Computed values

r2SCAN gives the (110) face of Pr₂Zr₃O₈Br₂ [#60] (remark: 4f levels left out) a valence band maximum below the vacuum level of 6.59 eV. r2SCAN predicts that the (100) surface of jeppeite (K2Ti6O13) [C2/m] has a valence band maximum below the vacuum level of 6.03 eV. r2SCAN+rVV10 gives the (0001) face of InSiTe₃ [#162] a valence band maximum below the vacuum level of 5.43 eV. r2SCAN gives the (0001) surface of Dy2O3 [P-3m1] (remark: 4f levels left out) a valence band maximum below the vacuum level of 6.60 eV. r2SCAN predicts that the (001) face of Ni₂Ge₃O₈ [#12] has a valence band maximum below the vacuum level of 6.33 eV. r2SCAN+rVV10 predicts that the (110) face of chalcopyrite copper indium telluride has a valence band maximum below the vacuum level of 4.83 eV. r2SCAN+rVV10 gives the (110) surface of KGaTe2 [I-42d] a valence band maximum below the vacuum level of 4.93 eV. r2SCAN predicts that the (110) face of RbBSe₃ [#14] has a valence band maximum below the vacuum level of 4.14 eV. r2SCAN predicts that the (011̄2) face of Rb₃SnBr₆ [#148] has a valence band maximum below the vacuum level of 4.83 eV. r2SCAN gives the (103) surface of SrBe2P2 [I4/mmm] a valence band maximum below the vacuum level of 4.12 eV. r2SCAN+rVV10 gives the (0001) face of C₆N₁₆ (triazidoheptazine) [#176] a valence band maximum below the vacuum level of 6.49 eV. r2SCAN+rVV10 gives the (001) face of Sc₂Si₂O₇ (scandium disilicate) [#11] a valence band maximum below the vacuum level of 8.01 eV.